Simulation summary

an YGa0.75Lu0.25O3/La0.5Y0.5ScO3 heterostructure, coherently strained to (001)-oriented SrTiO3 was studied in a dielectric-dependent hybrid with spin–orbit coupling (remark: this method failed a lab check: barrier for electrons), where its electron barrier from the first layer into the second equals 0.260 eV.

In0.625Al0.0625Ga0.3125As/In0.9375Al0.0625As0.75P0.25 on InP(110) was studied in HSE06 with spin–orbit coupling, where its electron barrier from the first layer into the second equals 0.074 eV, its hole barrier from the first layer into the second equals 0.009 eV, its calculated first layer's gap equals 0.648 eV and its calculated second layer's gap equals 0.731 eV.

a SrSnO3/KTa0.25Nb0.75O3 heterostructure, coherently strained to (001)-oriented SrSnO3 was studied in a dielectric-dependent hybrid with spin–orbit coupling (remark: this method failed a lab check: barrier for electrons), where its electron barrier from the first layer into the second equals -0.667 eV.

a GaP0.9375Sb0.0625/AlP heterostructure, coherently strained to (001)-oriented AlP was studied in HSE06 with spin–orbit coupling, where its electron barrier from the first layer into the second equals -0.559 eV, its hole barrier from the first layer into the second equals 0.856 eV, its calculated first layer's gap equals 1.953 eV and its calculated second layer's gap equals 2.250 eV.